Calculated properties

Task: estimate the r2SCAN+rVV10 result for the reaction Si-O + NH3 → Si-NH2 + H-O of one molecule with one Si-O bond in TiSi2O6 (amorphous) (attack on Si bonded to 4 O, cleaving one typical 1.63 Å bond to O that bridges 2 Si at 126°) (remark: barely checked against measurements; a learned potential made the glass; other bonds change too; probably about 0.2 eV too low, to judge by coupled cluster on molecules; the search is unsure in glasses with a metal; counted from a lower form of the glass).
Answer: E_TS (vs. free gas + empty glass) 1.69 eV

Task: estimate the optB88-vdW//rev-vdW-DF2 result for Al(CH3)2 adsorbed on Al/Ru-terminated RuAl(110) (remark: the same calculation in rev-vdW-DF2 missed its lab check; some starts fell apart, so it may be short-lived).
Answer: formation energy w.r.t. Al(s) + CH4(g) + H2(g) -0.54 eV

Q: What does RPBE//rev-vdW-DF2 give for the reaction Co(CO)4* → Co(CO)3* + CO* on Co/Si-terminated CoSi(100) precovered with 5.1 CH3 per nm² (1.17 nm² cell) (remark: the barrier may be too low, as DFT didn't follow the whole path; no saddle was found on the path)?
A: The top of the proposed energy profile, with the gas-phase reactant as the zero of energy is -0.25 eV.

Task: estimate the collision theory for hard spheres 5 Å across result for the gas-phase protolysis Hf(N(CH3)2)3Cp + HCl → Hf(N(CH3)2)2CpCl + HN(CH3)2 (remark: not checked against measurements; no saddle was found, and the real rate may be far lower).
Answer: upper limit to log₁₀ k at 100 °C (high-pressure limit, k in cm³ molecule⁻¹ s⁻¹) -9.4, upper limit to log₁₀ k at 200 °C (high-pressure limit, k in cm³ molecule⁻¹ s⁻¹) -9.4, upper limit to log₁₀ k at 300 °C (high-pressure limit, k in cm³ molecule⁻¹ s⁻¹) -9.3 and upper limit to log₁₀ k at 400 °C (high-pressure limit, k in cm³ molecule⁻¹ s⁻¹) -9.3

Task: estimate the DD-PBE0 on HSE06 geometries result for a nitrogen-for-oxygen substitution adjacent to a phosphorus-for-silicon substitution in zircon-type ZrSiO4 (charge -1, spin 1/2, about C1 symmetry, nucleus: N with 1 P at 1.56 Å and 2 Zr at 2.11 to 2.21 Å, part of the defect, 4.37 Å from the atom with the most spin) (remark: this charge is never the stable one).
Answer: ¹⁴N isotropic hyperfine coupling constant 0.56 MHz, ¹⁴N dipolar HFCC A_dip (A∥ = A_iso + 2A_dip) 0.07 MHz, ¹⁴N NQCC 1.47 MHz and N↑ − N↓ in the atom's Voronoi cell 0.001 electrons

Task: estimate the DD-PBE0 on HSE06 geometries result for an osmium-for-silicon substitution in α-quartz SiO2 in P3_221 (spin-1 center in the +2 charge state, symmetry close to C2) (remark: the ground state is unsure).
Answer: total net spin on oxygen atoms 0.82 electrons, total net spin on osmium atoms 1.16 electrons and total net spin on silicon atoms 0.02 electrons

Q: What does ωB97M-V//ωB97X-D3(BJ) give for the gas-phase dissociation Co(vtms)(CO)2(NO)⁻ → Co(vtms)(CO)2⁻ + NO (vtms: vinyltrimethylsilane) (remark: not checked against measurements; the double hybrid and the other functionals disagree; spin-contaminated)?
A: The fragmentation energy at 0 K is 0.86 eV.

Q: What does r2SCAN+rVV10//rev-vdW-DF2 give for the ZrI–I bond-breaking step ZrI2* → ZrI* + I* on Al-terminated D023-ZrAl3(110) (remark: this method puts whole depositions too far uphill)?
A: The reaction energy at infinite separation of the adsorbed species is 0.12 eV.